* Cd4BeTe5 (space group #160): PBEsol wavenumber of the lowest-lying optical phonon at the Brillouin zone centre (negative if imaginary) 21.64 cm⁻¹
* LiInS (space group #63): PET-MAD-S 1.6 (machine-learned potential) wavenumber of the lowest-lying optical phonon at the Brillouin zone centre (negative if imaginary) 50.08 cm⁻¹